Calculated properties

amorphous SiO2 with 4.1 OH per nm², band of the O-H stretch of OH bonded to Si (2 modes per cell) at the reacting site before the step O-H* + SiMe3(NMe2) → O-SiMe2(NMe2)* + CH4, 1.5 nm² cell; PBEsol (remark: not checked against measurements; one small patch, and a learned potential made the glass; rough, from few k-points); infrared intensity (per cell, summed over both in-plane directions) 160 km/mol